When an F atom (bonded to Si of the surface) of reacted F2 (split into F (on Si) and CH3F (with CH3 from the slab, with no bond to the surface)) on CH3-functionalized a-SiO2 with 4.1 Si-CH3 sites per nm² (0.69 nm⁻² coverage) is calculated with HSE06 ΔSCF on r²SCAN+rVV10 geometries (remark: not checked against measurements; one small patch, and a learned potential made the glass; other products may be lower), the F 1s CLS vs. F-bonded F in gas-phase F2 is -5.14 eV.
We ran r²SCAN ΔSCF on r²SCAN+rVV10 geometries on an F atom (bonded to Zr) of intact adsorbed ZrF4 on hydroxylated α-Al2O3(0001), with 15.3 bridging OH per nm² (coverage 0.73 per nm²) (remark: not checked against measurements) and found that its chemical shift ΔEb of the fluorine 1s binding energy relative to fluorine bonded to zirconium in ZrF4 vapour is -4.74 eV, its initial-state part of BE(F 1s) − BE(1s of Zr-bonded F in ZrF4 gas) is -3.72 eV and its F 1s final-state shift (screening part only) vs. Zr-bonded F in ZrF4(g) is -1.02 eV.
We ran r²SCAN ΔSCF on r²SCAN+rVV10 geometries on an F atom (bonded to Hf; one of 4 alike) of intact adsorbed HfF4 on OH/H-terminated Si(100)-(2×1) (one of each per dimer, all OH on the same side of the dimer row) (0.85 nm⁻² coverage) (remark: not checked against measurements) and found that its chemical shift ΔEb of the fluorine 1s binding energy relative to fluorine bonded to hafnium in HfF4 vapour is -3.19 eV, its initial-state part of BE(F 1s) − BE(1s of Hf-bonded F in HfF4 gas) is -1.76 eV and its F 1s final-state shift (screening part only) vs. Hf-bonded F in HfF4(g) is -1.43 eV.
When an F atom (bonded to 2 Hf of the surface) of reacted ClF3 (split into ClF (with no bond to the surface) and 2 × F (on Hf)) on non-crystalline HfO2 carrying 6.7 OH per nm² of surface (0.84 nm⁻² coverage) is calculated with PBEsol ΔSCF on r²SCAN+rVV10 geometries (remark: not checked against measurements; one small patch, and a learned potential made the glass; other products may be lower), the F 1s BE shift (ref. average of the inequivalent Cl-bonded F atoms in ClF3 gas) is -4.30 eV.
When an F atom (bonded to Ta; one of 4 alike) of intact adsorbed TaF5 on (2×2)-O/Ru(0001) (0.25 ML, hcp hollow) (0.99 nm⁻² coverage) is calculated with r²SCAN ΔSCF on r²SCAN+rVV10 geometries (remark: not checked against measurements), the ΔEB(F 1s) vs. TaF5(g) (F bound to Ta, 1.84 Å from its heavy neighbor) after adding the work function Φ of the adsorbate-free surface is -3.70 eV, the initial-state part of the F 1s shift (relative to F bonded to Ta in gaseous TaF5, 1.84 Å from its heavy neighbour, after adding the adsorbate-free surface's work function) is -1.35 eV and the final-state (screening) part of the F 1s shift (relative to F bonded to Ta in gaseous TaF5, 1.84 Å from its heavy neighbour, after adding the adsorbate-free surface's work function) is -2.35 eV.